Computed values

## glassy InGaZnO4, In atom (neighbours O at 2.02, 2.08, 2.13, 2.25 and 2.30 Å; nearest metal Zn at 2.98 Å; 5.04 Å from the defect) at an O vacancy (charge +1; the missing O was bonded to 1 In, 1 Ga and 1 Zn; nearest metals Ga at 1.9 Å, Zn at 2.3 Å, In at 2.5 Å, Zn at 3.2 Å and In at 3.4 Å)
LAK on r2SCAN geometries results
remark: a learned potential made the glass; it may ionize in a larger cell; this form is never the stable one in HSE06
s-projected atomic spin population (PAW sphere): 0.008 electrons
l = 1 projected spin population in the atom's PAW augmentation sphere: 0.004 electrons
net spin of d character in the atom's projector augmented-wave sphere: 0.001 electrons